Simulation summary

BPSG with an atomic ratio B:P:Si = 3:2:14 (modeled as Si$_{28}$B$_{6}$P$_{4}$O$_{75}$), reaction P-O + CH3OH → P-OCH3 + H-O of one molecule with one P-O bond, at the top of the reaction barrier for one typical bond of 1.59 Å, first shell of 4 O around the attacked P and 1 P + 1 Si around the departing O, whose bond angle is 129° by r2SCAN+rVV10 (remark: the glass is a bond-switching model; other bonds change too; the highest of 3 saddles; the H passes by way of another atom; a higher saddle may lie on the way) -> net Bader charge of the phosphorus atom under attack 3.79 e, partial charge (Bader) on the leaving O -1.53 e, Bader charge of the molecule-derived O -1.36 e, AIM charge on the hydrogen atom being transferred 0.67 e
phosphosilicate glass (P/Si molar ratio 0.125, simulated as Si$_{32}$P$_{4}$O$_{74}$), reaction P=O + H2 → P(H)-OH of one molecule with one P=O bond, at one 1.45 Å bond picked for a low product, with the attacked P bonded to 4 O, and the double bond's O to 1 P, at the transition state by r2SCAN+rVV10 (remark: the glass is a bond-switching model; other bonds change too; the highest of 2 saddles; a higher saddle may lie on the way) -> net Bader charge of the phosphorus atom under attack 3.65 e, AIM charge on the O of the double bond -1.43 e, net atomic charge of the molecule's attacking H from Bader analysis -0.61 e, AIM charge on the hydrogen atom being transferred 0.69 e